First-principles data

Formula, Case, Theory, Remark, Migration barrier of the pair of substitutional Sn and a vacancy on Cu sites (along [-101]) [eV], Migration barrier of the pair of substitutional Sn and a vacancy on Cu sites (along [1-21]) [eV]
Sn diffusion along the coincidence interface of Cu(111) with β-Si3N4(0001), "matched at 9:1 surface cells, rotated by 0°, Si3N4 strained by -0.3% and -0.3%", DFT (r2SCAN), this method missed its lab check; an idealized interface, 1.40, 1.40